Simulation summary

Ni₃S₂(101̄1) on top of Ca₄P₂O(001) was studied in r2SCAN+rVV10 (remark: this method failed a lab check: work of separation), where its work of separation equals 1.30 J/m².
Sr₃V₂O₈(011̄2) on top of Mg₂Si(110) was studied in r2SCAN+rVV10, where its work of separation equals 0.889 J/m², its shortest distance across equals 2.00 Å and its interface dipole equals -1.60 eV.
Within r2SCAN+rVV10, P63/mmc Ti2AlC(0001) on I41/a BaAu2O4(110) (remark: this method failed a lab check: work of separation) is found to have a work of separation of 7.46 J/m².
Within r2SCAN+rVV10, Lu₂O₃(100) on top of Lu₂Ti₂O₇(100) is found to have a work of separation of 1.65 J/m², a shortest distance across of 1.86 Å and an interface dipole of 0.127 eV.
WC(112̄0) on top of Cu₂MgSiSe₄(010) was studied in r2SCAN+rVV10 (remark: this method failed a lab check: work of separation), where its work of separation equals 1.83 J/m².
Within r2SCAN+rVV10, Ho₂O₂Se(0001) on top of CuAlSe₂(101) is found to have a work of separation of 1.08 J/m², a shortest distance across of 1.74 Å and an interface dipole of -1.51 eV.
AgGaS₂(101) on top of tetragonal BaTiO₃(110), fit 2 was studied in r2SCAN+rVV10, where its work of separation equals 0.803 J/m², its shortest distance across equals 1.85 Å and its interface dipole equals 1.03 eV.
Within r2SCAN+rVV10, P-62m TaN(10-11) on I4/mmm BaO2(001) (remark: this method failed a lab check: work of separation) is found to have a work of separation of 4.24 J/m².
Within r2SCAN+rVV10, Co₂FeSi(110) on top of Pd₃Sn(110) is found to have a work of separation of 3.70 J/m², a shortest distance across of 2.41 Å and a contact potential of 0.574 eV.
Within r2SCAN+rVV10, cubic TaN(100) on top of Ho(0001) is found to have a work of separation of 3.08 J/m², a shortest distance across of 2.25 Å and a contact potential of -0.389 eV.
Within r2SCAN+rVV10, Ba₄Ta₂O₉(0001) on top of GdInO₃(112̄0) is found to have a work of separation of 0.795 J/m², a shortest distance across of 2.15 Å and an interface dipole of -2.31 eV.
Zr(101̄0) on top of BaHBr(001) was studied in r2SCAN+rVV10 (remark: this method failed a lab check: work of separation), where its work of separation equals 0.740 J/m².
Within r2SCAN+rVV10, Ta₂AlC(0001) on top of TaB₂(0001) is found to have a work of separation of 6.83 J/m², a shortest distance across of 3.00 Å and a contact potential of 0.234 eV.
Within r2SCAN+rVV10, Sn(100) on top of Zr₃O(0001) is found to have a work of separation of 3.39 J/m², a shortest distance across of 3.04 Å and a contact potential of -0.170 eV.
rhombohedral InSe(0001) on top of CdCl₂(0001) was studied in r2SCAN+rVV10, where its work of separation equals 0.232 J/m², its shortest distance across equals 3.78 Å and its interface dipole equals 0.0498 eV.
Within r2SCAN+rVV10, Pm-3m CuAu3(111) on Fd-3m Si(111) (remark: this method failed a lab check: work of separation) is found to have a work of separation of 2.66 J/m².
MnPd(110) on top of Co₂MnSn(111) was studied in r2SCAN+rVV10, where its work of separation equals 3.44 J/m², its shortest distance across equals 2.30 Å and its contact potential equals 0.0357 eV.
MnAl(001) on top of SrBi₂Ta₂O₉(100) was studied in r2SCAN+rVV10 (remark: this method failed a lab check: work of separation), where its work of separation equals 2.99 J/m².
cubic CsPbBr₃(100) on top of hexagonal MoTe₂(0001) was studied in r2SCAN+rVV10, where its work of separation equals 0.292 J/m², its shortest distance across equals 3.64 Å and its interface dipole equals 0.162 eV.
PrOI(001) on top of Ge(110), fit 4 was studied in r2SCAN+rVV10, where its work of separation equals 0.213 J/m², its shortest distance across equals 3.76 Å and its interface dipole equals -0.230 eV.
LaSb(100) on top of CuAu₃(100) was studied in r2SCAN+rVV10, where its work of separation equals 1.83 J/m², its shortest distance across equals 2.72 Å and its contact potential equals -1.20 eV.
Within r2SCAN+rVV10, I4/mcm Ba3SiO5(110) on Cmcm Ta3N5(001), fit 2 is found to have a work of separation of 2.41 J/m², a shortest distance across of 1.87 Å and an interface dipole of -0.900 eV.
Within r2SCAN+rVV10, NdB₃O₆(101̄) on top of SrTiO₃(100) is found to have a work of separation of 1.03 J/m², a shortest distance across of 1.49 Å and an interface dipole of -0.102 eV.
AlAs(100) on top of CaTe(100) was studied in r2SCAN+rVV10, where its work of separation equals 0.529 J/m², its shortest distance across equals 2.67 Å and its interface dipole equals 1.40 eV.
Within r2SCAN+rVV10, P21/m TiS3(001) on Cmcm TlI(010) is found to have a work of separation of 0.296 J/m², a shortest distance across of 3.60 Å and an interface dipole of 0.0207 eV.
Cu(111) on Zr-terminated Zr₂SnC(0001) was studied in r2SCAN+rVV10, where its work of separation equals 3.89 J/m², its work of adhesion (at most twice the metal's surface energy) equals 3.71 J/m², its contact angle equals 0 degrees and its spacing equals 2.38 Å.
Within r2SCAN+rVV10, Ir(111) on Hf-terminated SrHfO₃(010) (remark: this method failed a lab check: a work of adhesion's change between two substrates) is found to have a work of separation of 1.57 J/m², a work of adhesion (at most twice the metal's surface energy) of 1.57 J/m² and a contact angle of 117 degrees.
ZrOS(110) on top of InGaAs₂(112) [zincblende (110)] was studied in r2SCAN+rVV10, where its work of separation equals 1.27 J/m², its shortest distance across equals 2.46 Å and its interface dipole equals -0.136 eV.
Within r2SCAN+rVV10, TaSi₂(101̄1) on top of Rb₂S₃(010) (remark: this method failed a lab check: work of separation) is found to have a work of separation of 1.77 J/m².
P63/mmc C(0001) on Cccm SrGa2Te4(010) was studied in r2SCAN+rVV10 (remark: this method failed a lab check: work of separation), where its work of separation equals 0.272 J/m².
Within r2SCAN+rVV10, ScPt₃(100) on top of Ca₄P₂O(001) (remark: this method failed a lab check: work of separation) is found to have a work of separation of 1.90 J/m².
LaSF(001) on top of InGaAs₂(100) [zincblende (110)] was studied in r2SCAN+rVV10, where its work of separation equals 0.698 J/m², its shortest distance across equals 2.68 Å and its interface dipole equals -0.229 eV.